Simulation summary

* monoclinic HfO2, Re dopant on a Hf site, total magnetic moment 0 μB for q = -3 and 1 μB for q = -4, metastable configuration at q = -3: DD-r2SCAN (remark: one charge is never the lowest (negative U); a lower electronic state was found; such values missed their lab check) emission linewidth at 0 K for electron capture by the -3 charge state 0.51 eV
* 4H-SiC, Co dopant on a Si site, h configuration on the Si sublattice, M(q = -1) = 4 μ_B, M(q = -2) = 3 μ_B: r²SCAN (remark: the spin is unsure; such values missed their lab check) emission linewidth at 0 K for electron capture by the -1 charge state 0.33 eV, emission linewidth at 0 K for hole capture by the -2 charge state 0.34 eV
* β-Si3N4, Re dopant on a Si site, total magnetization (μB): 0 for q = -3, 1 for q = -4: HSE (remark: one charge is never the lowest (negative U); an unsure charge correction; such values missed their lab check) emission linewidth at 0 K for hole capture by the -4 charge state 0.59 eV